Computed values

Crystal, System, Theory, Remark, ¹¹⁹Sn isotropic hyperfine parameter [MHz], Anisotropic part (A∥ − a)/2 of the ¹¹⁹Sn hyperfine interaction [MHz]
tetragonal rutile stannic oxide, "Al dopant on a Sn site complexed with an Al dopant on a Sn site, charge 0, spin 1, about C1 symmetry, nucleus: Sn with 6 O at 2.02 to 2.26 Å, 4.86 Å from the atom with the most spin", HSE06, the isotropic part lacks core polarization, 50.7, 2.57